hydrogenated amorphous silicon carbonitride (SiCN:H) with 39% H (modelled as Si36N22C28H54), reaction Si-C + HF → Si-F + H-C of one molecule with one Si-C bond, at one 1.85 Å bond picked as typical, with the attacked Si bonded to 1 H, 1 N and 2 C, and the leaving C to 1 H and 3 Si at angles of 106°, 110° and 116° to the bond by rev-vdW-DF2 on r2SCAN+rVV10 geometries (remark: not checked against measurements; the glass is a bond-switching model) → energy of the pre-reaction complex relative to the gas-phase molecule and the bare glass -0.66 eV